Calculated properties

Calculations on orthorhombic La2S3Y [Immm] with PET-OMAD-S (machine-learned potential) yield a bulk modulus K of 93 GPa.